HfTi3O8 (hafnium titanium oxide) (space group Cm), +1% (001) biaxial strain / r2SCAN / volume 12.2 Å³/atom
Ba2CoUO6 (space group Fm-3m) / PBEsol / volume 14.1 Å³/atom
C3H12GaN (space group R3m), at 4 GPa / LDA (remark: doubtful) / hole mass (harmonic mean over directions) 0.945 m_e
Ba2OPo (space group P4/nmm) / PBEsol / volume 31.9 Å³/atom
Zn2HfZrN4 (zinc hafnium zirconium nitride) (space group P2/m) / r2SCAN (remark: doubtful) / hole mass (harmonic mean over directions) 0.603 m_e
Pt-Ni-Cu compound Pt4NiCu5 (space group P4/mmm) / r2SCAN (remark: doubtful: it includes the strain energy of another functional's geometry) / energy of formation -0.10 eV/atom
Re3P (rhenium phosphide) (space group I-4) / PBEsol / density of states within about 0.4 eV of the Fermi level 0.665 states/eV per atom
CsAuC2 (cesium gold carbide) (space group P4_2/mmc) / GW (G₀W₀@r2SCAN) / calculated band gap 3.48 eV
enargite-type copper selenophosphate, uniaxially strained by +3% along [100], zero transverse strain / r2SCAN / mean distance to the nearest neighbour 2.331 Å / shortest distance from P to its first shell of neighbours 2.273 Å / longest distance from P to its first shell of neighbours 2.301 Å
PbSi7C3Ge5 (space group R3m), at 4 GPa / r2SCAN / volume 17.4 Å³/atom
Al4GaN4As (space group I-4m2), uniaxially strained by +3% along [001], zero transverse strain / PET-MAD-S 1.6 (machine-learned potential) / energy relative to the unstrained cell 8.263 meV/atom / uniaxial stress, positive in tension 6.875 GPa
Rh-Co-Pt compound RhCo6Pt (space group P-6m2) / r2SCAN / density of states within about 0.2 eV of the Fermi level 0.739 states/eV per atom / spin polarisation near the Fermi level -60.15 % / shear modulus (Hill average) 85.57 GPa / Young's modulus (Hill average) 228.3 GPa / elastic constant C11 334.0 GPa / elastic constant C12 193.9 GPa
Zn8SeTe7 (space group Pmm2) / PBEsol / onset of strong absorption (10 per μm) 2.405 eV / reflectance at 589 nm 31.40 % / refractive index at 589 nm 3.530 / refractive index at 193 nm 1.450
RbMgCrF6 (space group P312) / PBEsol / volume 15.9 Å³/atom
TlScF6 (thallium scandium fluoride) (space group R-3) / HSE06 (remark: doubtful: it relaxed to a cell whose proportions differ from the given one's by over 8%) / energy of formation -3.03 eV/atom
Sb4Se3 (space group R-3m), -3% (0001) biaxial strain / PET-OMAD-S+D3(BJ) (machine-learned potential) / volume 25.3 Å³/atom
BaVMnP2 (barium vanadium manganese phosphide) (space group I-4m2) / r2SCAN (remark: doubtful: the cells may be in different spin or electronic states, so their differences needn't come from the stated change) / elastic constant C13 40.48 GPa / elastic constant C33 105.2 GPa / elastic constant C44 33.18 GPa / largest spin moment on one atom 3.297 μB / orbital moment of the most magnetic element 0.021 μB
carbon bisulfide (CS2) (space group Pa-3), P = 2 GPa / OFR2 / calculated smallest direct gap 3.155 eV
Ca4Cu8PbGeAs6 (space group I-42m) / PET-OMAD-S (machine-learned potential) / elastic constant C44 25.60 GPa / Poisson's ratio (Hill average) 0.336 / longitudinal speed of sound in a polycrystal 4.260 km/s / transverse speed of sound in a polycrystal 2.119 km/s / elastic Debye temperature 271.2 K
WC-type vanadium(IV) carbide / HSE06 / transverse speed of sound in a polycrystal 5.590 km/s / elastic Debye temperature 886.4 K
La4Y3AlO12 (lanthanum yttrium aluminum oxide) (space group P-1) / HSE06 / calculated band gap 5.92 eV
Sn4S3Te (space group Amm2), -0.8% (100) biaxial strain / r2SCAN / lattice constant a 4.180 Å / lattice constant b 11.88 Å / lattice constant c 8.679 Å / density 5.384 g/cm³ / mean distance to the nearest neighbour 2.806 Å / shortest distance from S to its first shell of neighbours 2.737 Å
SrRhNiBiSb (space group P4/nmm) / PBEsol / energy of formation -0.54 eV/atom
V-Ag compound VAg3 (space group I4/mmm) / HISS (remark: not the ground state) / calculated band gap 0.00 eV